Task: estimate the DFT-r2SCAN result for Ca6S5Te [C2/m, monoclinic].
Answer: lowest zone-centre optic mode frequency (negative when imaginary) 102.5 cm^-1

Task: estimate the DFT-r2SCAN result for Cu2Al2SeSTe2 [C2].
Answer: cell volume per atom 24 Å³/atom

Q: What does SG4 give for KGaC [P63/mmc, hexagonal]?
A: The cell volume per atom is 18 Å³/atom.

Q: What does DFT-r2SCAN give for Ca4Bi6O13 [Amm2, orthorhombic]?
A: The cell volume per atom is 16 Å³/atom.

Task: estimate the DFT-r2SCAN result for PbSnSSe [P2/m, monoclinic] (+1.6% (010) biaxial strain, out-of-plane dimension fixed).
Answer: calculated E_gap 0.0 eV

Q: What does PET-OMat-S (machine-learned potential) give for ordered Zr1.5Hf0.5Cu [P4/mmm, tetragonal]?
A: The cell volume per atom is 19 Å³/atom.

Task: estimate the RPA@r²SCAN result for TiV2 [Fd-3m, cubic].
Answer: heat of formation 0.1 eV atom⁻¹

Q: What does DFT-r2SCAN give for FeCo2Pd [P4mm, tetragonal] (remark: doubtful: it relaxed to a cell whose proportions differ from the given one's by over 8%)?
A: The cell volume per atom is 12 Å³/atom.